Simulation summary

crystal, case, functional, remark, quadrupole coupling C_Q of ¹⁷O [MHz], field-gradient asymmetry η
glassy InGaZnO₄, "O atom (neighbours Zn at 1.94 Å (which has 4 O), Zn at 1.95 Å (4 O), Zn at 2.06 Å (5 O), In at 2.51 Å (6 O); 3.32 Å from the defect) at an O vacancy (charge 0; the missing O was bonded to 2 In and 2 Zn; nearest metals In at 1.7 Å, Zn at 1.8 Å, In at 2.4 Å, Ga at 3.0 Å and Zn at 3.5 Å)", LAK on r2SCAN geometries, such values missed their lab check; a learned potential made the glass; includes a lasting rearrangement of the glass, 3.59, 0.20